Relaxed structures from a DFT study of an Al vacancy near the interface of SiO2 on the polar faces of Al0.25Ga0.75N

They can include metastable forms and reference structures, such as a clean host or a free molecule. Learned potentials proposed many of the starting structures, and made any amorphous part.

A periodic cell (Al39Ga118H12N150O146Si66, charge +3), relaxed in HSE06:
531
Lattice="11.0371 11.4701 0 -11.9201 11.4701 0 0.8757 -0.6175 24.9292" pbc="T T T"
N 2.315 8.868 0.445
N -2.997 7.181 0.47
N -9.179 8.84 0.457
N -3.434 18.654 0.501
N -6.858 11.068 0.602
N 4.625 11.083 0.596
N -2.1 4.144 0.709
N -6.063 7.934 0.692
N 5.417 7.93 0.72
N -2.526 15.643 0.705
N 2.847 17.193 0.728
N -0.286 17.924 0.717
N 3.302 5.719 0.75
N 0.166 6.463 0.836
N -0.726 9.598 0.819
N -5.693 16.376 0.781
N 5.791 16.369 0.75
N -1.11 1.135 0.948
N 1.052 3.386 0.88
N -3.699 10.325 0.851
N 7.779 10.322 0.864
N -10.034 11.881 0.892
N 1.442 11.907 0.864
N -1.554 12.623 0.933
N -4.704 13.385 0.886
N 6.775 13.378 0.88
N 0.587 14.88 0.853
N -1.165 21.033 0.859
N -7.795 14.178 0.996
N 3.687 14.175 0.956
Ga -1.238 7.776 1.145
Ga -3.467 5.414 1.238
Ga 1.995 7.088 1.217
Ga -7.393 9.304 1.213
Ga 4.115 9.327 1.226
Ga -1.633 19.184 1.238
Ga -0.343 4.642 1.28
Ga -4.279 8.524 1.292
Ga 7.219 8.513 1.318
Al -10.426 10.059 1.283
Al 1.055 10.096 1.263
Ga -5.131 11.563 1.348
Ga -8.173 12.32 1.318
Ga 3.303 12.33 1.316
Ga -0.771 16.181 1.344
Ga -3.899 16.89 1.264
Ga 1.473 18.507 1.268
Al 5.017 6.183 1.42
Al -2.002 10.883 1.425
Al 9.485 10.85 1.439
Ga 6.349 11.556 1.356
Al 0.148 13.143 1.45
Ga 8.557 13.844 1.418
Ga -2.914 13.879 1.407
Ga 2.34 15.452 1.426
Al 4.567 17.647 1.374
Al 0.593 1.638 1.466
Ga 2.796 3.991 1.474
Ga 5.458 14.646 1.5
Ga -6.01 14.65 1.521
N -3.44 5.46 3.245
N -1.238 7.77 3.179
N -7.373 9.233 3.224
N 4.118 9.243 3.212
N 1.089 10.009 3.174
N -1.653 19.194 3.222
N 0.661 21.452 3.207
N 0.629 1.643 3.336
N -0.306 4.689 3.3
Ga 0.172 6.519 3.293
N 1.981 7.062 3.25
N -4.323 8.493 3.253
N 7.152 8.485 3.274
N -2.04 10.816 3.305
N 9.446 10.794 3.318
N -5.147 11.569 3.307
N 6.338 11.565 3.308
N -8.193 12.334 3.302
N 3.287 12.335 3.291
N 0.183 13.134 3.315
N -0.76 16.173 3.292
N -3.908 16.932 3.264
N 4.566 17.694 3.279
N 1.529 18.487 3.26
N 2.801 4.035 3.432
N 4.954 6.225 3.35
N -2.954 13.892 3.355
N 8.537 13.88 3.366
N -6.016 14.688 3.439
N 5.47 14.684 3.416
N 2.365 15.476 3.362
Ga -0.687 9.543 3.822
Ga 1.035 3.422 3.94
Ga -2.102 4.214 3.904
Ga -2.981 7.234 3.862
Al -6.063 7.993 3.853
Al 5.414 8.008 3.881
Al 2.39 8.828 3.923
Ga -3.82 10.288 3.899
Ga 7.658 10.276 3.914
Ga -6.901 11.02 3.914
Ga 4.574 11.031 3.924
Ga -9.962 11.783 3.87
Ga 1.507 11.822 3.873
Ga -1.594 12.622 3.909
Ga 9.881 12.584 3.924
Ga 3.676 14.135 3.943
Ga 0.585 14.924 3.942
Ga -2.536 15.696 3.925
Al -5.618 16.458 3.947
Al 5.872 16.452 3.914
Al 2.817 17.225 3.905
Ga -0.279 17.96 3.875
Ga -3.41 18.7 3.904
Al 1.943 20.226 3.881
Ga -1.137 20.967 3.862
Al 3.198 5.803 3.959
Ga 6.759 13.344 3.959
Ga -4.708 13.351 3.971
Ga -7.789 14.124 3.951
N 2.469 8.957 5.745
N -2.959 7.242 5.833
N -6.066 8.022 5.771
N 5.411 8.029 5.801
N -0.691 9.555 5.783
N -9.956 11.775 5.824
N 1.485 11.867 5.819
N -5.635 16.458 5.85
N 5.9 16.45 5.816
N 2.801 17.229 5.811
N 1.973 20.2 5.812
N -1.136 20.979 5.815
N 1.018 3.371 5.883
N -2.044 4.206 5.865
N -3.843 10.311 5.87
N 7.633 10.311 5.878
N -6.864 10.997 5.886
N 4.639 11.05 5.89
N -1.597 12.62 5.851
N 9.883 12.572 5.87
N -4.726 13.315 5.912
N 6.747 13.315 5.899
N -7.788 14.1 5.897
N 3.679 14.134 5.885
N 0.553 14.94 5.874
N -2.487 15.701 5.876
N -0.253 17.931 5.853
N -3.398 18.722 5.862
N 3.107 5.799 6.021
Al 4.131 9.294 6.409
Ga 1.116 10.052 6.404
Ga -2.055 10.862 6.435
Al 1.491 18.447 6.421
Ga 0.632 1.507 6.486
Ga 2.782 3.807 6.523
Ga -3.408 5.458 6.529
Ga -4.357 8.532 6.493
Ga 7.184 8.517 6.506
Al -7.338 9.247 6.451
Ga 9.438 10.755 6.454
Al -5.148 11.562 6.485
Al 6.34 11.561 6.484
Ga -8.201 12.272 6.49
Ga 3.263 12.319 6.457
Ga 0.182 13.128 6.465
Ga 8.505 13.805 6.457
Ga -2.937 13.891 6.456
Ga -6.006 14.656 6.509
Ga 5.452 14.661 6.483
Ga 2.34 15.436 6.451
Al -0.736 16.182 6.452
Ga -3.839 16.945 6.525
Ga 4.567 17.713 6.499
Ga -1.611 19.211 6.467
Ga 0.626 21.467 6.464
Al -0.38 4.271 6.581
Ga 5.055 6.298 6.586
Ga -1.443 8.052 6.556
N 1.986 6.302 6.657
N 1.993 6.507 7.905
N -0.723 16.14 8.337
N 1.503 18.426 8.324
N 0.668 1.546 8.426
N 2.838 3.839 8.426
N -0.293 4.603 8.353
N -1.167 7.771 8.385
N -7.281 9.216 8.365
N 4.226 9.23 8.355
N -10.393 10.077 8.429
N 1.068 10.116 8.399
N -2.016 10.756 8.37
N 9.46 10.754 8.389
N -5.139 11.565 8.382
N 6.353 11.578 8.384
N -8.226 12.322 8.441
N 3.248 12.352 8.425
N 0.214 13.058 8.412
N -2.927 13.849 8.375
N 8.554 13.839 8.373
N 5.444 14.695 8.438
N 2.381 15.388 8.386
N -1.627 19.239 8.415
N -3.425 5.436 8.471
N -6.401 6.24 8.492
N 5.124 6.239 8.546
N -4.32 8.471 8.454
N 7.152 8.479 8.473
N -6.035 14.685 8.461
N -3.859 16.908 8.476
Ga 0.105 6.411 8.847
Al 3.688 14.15 8.933
Ga -0.306 17.931 8.946
Ga 1.958 20.214 8.93
Ga 2.479 9.032 8.954
Ga -3.799 10.28 9.006
Ga 7.686 10.274 9.016
Ga -6.892 11.014 9.038
Ga 4.606 11.083 9.027
Al 1.528 11.886 9.049
Ga 9.878 12.543 8.992
Ga -1.594 12.576 8.975
Ga -4.684 13.364 9.033
Ga 6.774 13.376 9.033
Al -7.754 14.08 8.976
Ga 0.603 14.871 9.037
Ga -2.477 15.63 9.021
Ga 2.844 17.151 9.031
Ga 1.072 3.319 9.098
Ga -2.097 4.131 9.052
Ga 3.418 5.562 9.064
Ga -2.978 7.221 9.126
Ga -0.67 9.576 9.108
Al -9.936 11.804 9.075
Al 5.877 16.414 9.141
Ga -3.382 18.705 9.114
Ga -1.121 20.996 9.098
Al -6.045 7.996 9.156
Al 5.464 8.009 9.185
Al -5.539 16.395 9.168
N 0.215 6.467 10.741
N 2.376 8.655 10.796
N -7.811 14.176 10.801
N 3.668 14.192 10.765
N -2.027 4.09 10.938
N -3.752 10.275 10.915
N 7.718 10.283 10.929
N -1.599 12.57 10.871
N 9.874 12.573 10.885
N -2.465 15.563 10.928
N -0.266 17.949 10.868
N 1.943 20.144 10.864
N 1.012 3.283 11.016
N 3.223 5.708 10.99
N -2.904 7.232 11.044
N -6.921 11.008 11.018
N 4.544 11.012 11.011
N -9.901 11.845 11.019
N 1.579 11.848 10.996
N -4.642 13.369 10.978
N 6.829 13.378 10.977
N 0.568 14.769 10.979
N 2.781 17.185 11.01
N -6.107 8.068 11.14
N -0.622 9.577 11.076
N -5.581 16.382 11.115
N 5.895 16.396 11.095
N -3.367 18.703 11.051
N -1.067 21.043 11.094
Al 1.901 6.93 11.191
N 5.361 8.068 11.156
Al 1.453 18.411 11.194
Ga -0.264 4.657 11.506
Ga -5.1 11.565 11.521
Ga 6.376 11.571 11.527
Ga -8.086 12.448 11.544
Ga 3.391 12.479 11.52
Ga -0.703 16.133 11.53
Al 0.562 1.499 11.583
Ga -10.272 10.034 11.611
Ga 1.197 10.058 11.616
Ga -2.03 10.832 11.578
Ga 9.455 10.816 11.576
Al 0.125 13.001 11.555
Al -2.872 13.829 11.553
Al 8.596 13.817 11.569
Ga -6.07 14.53 11.604
Ga 5.391 14.545 11.581
Ga 2.324 15.355 11.644
Ga 2.777 3.863 11.671
Ga -3.309 5.395 11.675
Ga -1.108 7.73 11.703
Ga -4.242 8.536 11.688
Ga 7.251 8.534 11.698
Al -7.514 9.323 11.666
Al 3.973 9.321 11.654
Ga -3.727 16.866 11.674
Ga 5.017 6.204 11.816
Ga 4.542 17.678 11.804
Ga -1.564 19.195 11.753
O -6.834 13.426 13.038
O 4.62 13.435 13.02
O 2.636 9.67 13.059
O -8.787 9.753 13.11
O 0.231 0.894 13.183
H 2.834 3.844 13.193
O -0.073 5.244 13.198
H -0.78 7.806 13.202
O -0.186 12.361 13.154
O -2.566 13.58 13.235
H 2.388 15.232 13.164
O -4.962 11.369 13.284
O 6.499 11.389 13.291
O 8.891 13.584 13.25
O -0.519 16.603 13.261
H -1.369 19.308 13.272
O -2.749 5.243 13.368
O -3.911 8.896 13.447
O -3.203 16.707 13.38
O 7.524 8.905 13.461
O 4.971 6.024 13.626
O 4.552 17.509 13.62
O -2.376 11.019 13.705
O 9.073 11.025 13.745
Si -3.964 10.385 14.042
Si -1.592 12.528 13.952
Si 9.859 12.528 13.973
Si 7.486 10.393 14.054
Si -1.358 5.263 14.174
Si -1.818 16.687 14.198
O 3.284 7.685 14.614
Si 4.755 13.74 14.638
O 2.833 19.16 14.586
Si -8.465 9.27 14.69
Si 2.975 9.256 14.673
Si -6.695 13.724 14.654
O 5.931 14.88 14.742
O -5.519 14.862 14.769
O -7.073 10.026 14.926
O 4.331 10.085 14.857
Si 4.141 6.342 14.974
Si 3.692 17.822 14.95
O -8.169 14.177 15.134
O 3.285 14.184 15.134
O -1.232 4.007 15.165
O 3.002 5.212 15.245
O -1.383 6.569 15.156
O -1.751 15.438 15.211
O 2.55 16.691 15.205
O -1.808 17.995 15.181
O -0.837 1.455 15.493
O 5.166 12.484 15.549
O -1.26 12.901 15.479
O 6.871 10.444 15.558
O -4.545 10.454 15.555
O -6.292 12.464 15.558
O 1.188 3.2 15.689
O 0.719 14.69 15.673
Si 2.713 3.727 15.833
O -3.731 5.598 15.847
O -9.576 9.531 15.828
O 1.847 9.519 15.788
Si 5.33 10.91 15.837
Si 2.244 15.219 15.81
Si -6.09 10.898 15.868
O -4.155 17.041 15.886
Si -0.382 2.947 16.004
Si -0.84 14.4 16.01
Si 6.676 15.556 16.031
Si -4.785 15.53 16.068
O -6.454 6.578 16.32
O 5.045 6.571 16.332
Si -2.542 6.668 16.268
Si -2.962 18.118 16.289
O 8.653 8.245 16.508
O -2.85 8.261 16.512
O -0.577 9.647 16.644
O -0.982 21.098 16.634
O -3.776 14.468 16.744
O 7.714 14.508 16.683
O -5.992 15.732 17.131
O 5.484 15.744 17.112
Si 0.947 9.378 17.154
Si 0.537 20.85 17.171
Si 9.489 9.373 17.335
O 4.82 10.547 17.316
O 3.004 3.762 17.395
Si -2.021 9.383 17.354
O -6.568 10.57 17.363
O 2.525 15.279 17.374
O -0.858 3.071 17.554
O -2.881 10.73 17.641
O 8.632 10.729 17.585
O -1.29 14.501 17.57
Si 5.136 17.232 17.648
Si 5.593 5.751 17.663
O -2.026 6.161 17.715
O -2.452 17.632 17.745
O 1.063 7.92 17.896
O 0.65 19.399 17.926
Si -2.418 2.968 18.037
Si -2.843 14.421 18.08
O -10.05 10.533 18.237
O 1.431 10.52 18.215
O -4.567 6.274 18.464
O 6.922 6.261 18.486
Si 3.136 4.596 18.749
O 4.391 5.622 18.724
Si 2.682 16.079 18.745
O 3.944 17.099 18.717
O -1.61 8.896 18.846
O 8.408 13.05 18.807
O -2.037 20.379 18.839
O 1.825 5.523 18.948
Si -3.062 5.766 18.897
Si -6.541 11.013 18.919
Si 4.918 10.99 18.872
Si 8.028 11.495 18.902
O -3.034 13.046 18.881
Si -3.489 17.232 18.923
O -2.914 4.155 19.038
Si -3.448 11.5 18.973
O 1.381 17.005 18.996
O 6.456 11.349 19.091
O 4.057 12.348 19.099
O -7.427 12.36 19.13
O -3.331 15.622 19.067
O -5.018 11.399 19.196
Si 1.375 7.045 19.252
Si 0.942 18.532 19.291
Si 1.244 11.082 19.74
O 3.383 3.427 19.822
O -7.029 9.73 19.801
O 4.444 9.715 19.776
Si -10.239 11.089 19.762
O 2.949 14.885 19.785
O 2.103 1.165 19.975
O 2.603 7.786 19.992
O 1.672 12.624 19.951
O 2.172 19.269 20.032
Si -8.338 13.318 20.086
Si 3.15 13.311 20.054
Si -1.523 9.83 20.177
Si 9.944 9.845 20.169
O 8.655 10.798 20.225
O -0.287 10.858 20.162
O 11.188 10.862 20.189
O -2.578 6.482 20.259
O 0.098 6.868 20.257
O -2.815 10.772 20.277
O -3.017 17.954 20.283
O -0.347 18.377 20.284
Si -8.211 9.103 20.72
Si 3.259 9.084 20.689
O 2.133 10.235 20.788
O -9.341 10.252 20.81
Si -1.299 7.114 21.024
Si -1.748 18.605 21.05
O -1.426 8.703 21.312
O -1.916 20.196 21.315
O -7.593 13.368 21.518
O 3.91 13.362 21.477
O -6.135 11.239 22.11
O 5.354 11.224 22.095
O 3.618 8.629 22.218
O -7.838 8.673 22.251
O -1.395 6.452 22.54
Si 4.809 12.643 22.579
Si -6.679 12.65 22.613
O -1.835 17.946 22.565
O 5.351 4.201 23.242
O -5.328 8.647 23.182
O 6.113 8.648 23.216
O 4.906 15.676 23.239
O 1.541 7.33 23.33
O -0.449 15.768 23.306
O 1.114 18.796 23.267
O -1.254 1.93 23.39
O -2.699 4.112 23.408
O 0.004 4.31 23.391
O 2.753 4.706 23.41
O -4.09 6.264 23.393
O 7.384 6.261 23.419
O -5.492 13.428 23.406
O -1.733 13.409 23.406
O 6.001 13.421 23.365
O -3.146 15.604 23.423
O 2.309 16.181 23.359
Si 2.71 8.399 23.549
Ga -5.461 10.386 23.529
Ga 6.029 10.395 23.531
O 1.103 12.36 23.513
O 1.554 0.893 23.558
O 4.668 6.617 23.582
Si -2.536 6.751 23.647
O -2.74 8.338 23.572
O 8.709 8.33 23.591
O -1.144 10.363 23.642
O -3.72 10.92 23.599
O 7.774 10.915 23.597
O 4.229 18.092 23.553
Si 2.261 19.858 23.556
Ga 1.208 5.591 23.707
O -9.464 9.873 23.699
O 2.031 9.883 23.68
O 10.342 10.341 23.663
O 3.691 12.151 23.728
Ga -4.903 15.201 23.739
Ga 6.568 15.191 23.715
Ga 0.75 17.055 23.683
Si -2.974 18.214 23.683
Si -1.281 3.463 23.816
Si -5.337 7.241 23.841
O -7.787 12.142 23.768
Si -1.716 14.952 23.815
Ga -0.195 0.586 23.884
Si 4.217 5.08 23.87
Si 6.145 7.24 23.87
Ga -0.644 12.083 23.872
Si 3.758 16.557 23.852
Si -2.616 9.864 24.005
Si 8.865 9.852 24.021
Si 2.285 11.441 24.033
Si -9.192 11.42 24.059
H 0.089 9.113 24.732
H 1.986 2.73 24.786
H -3.872 12.744 24.791
H 7.616 12.727 24.785
H 1.491 14.252 24.758
H -0.343 20.512 24.768
H -6.833 13.608 24.911
H 4.651 13.589 24.871
